According to B3LYP-D4/C-PCM, the fourth transition state in the aqueous cleavage of the V-O bond of VO(OH)2-OVO(OH)2 (a cluster model of V2O5) by H2O2 (keeping its O-O bond) (3 further explicit waters, etchant at 1 mol/L, a path on which the metal first binds the new group; at this point: V-O breaks) has a V–O(leaving group) distance of 3.049 angstrom and an unsigned wavenumber of the imaginary mode of 66 cm⁻¹.